Computed values

Task: estimate the ωB97X-D3(BJ) result for the gas-phase insertion Pt(MeCp)(CH3)3 + SiCl2 → Pt(SiCl2CH3)(MeCp)(CH3)2.
Answer: Hirshfeld charge on the Pt in the product 0.40 e and Hirshfeld charge on the Si in the product 0.24 e

Q: What does ωB97X-D3(BJ) give for the gas-phase oxidative addition PtCl2(CO)2 + CH3OH → PtH(CH3O)Cl2(CO)2?
A: The Hirshfeld charge on the Pt in the product is 0.50 e.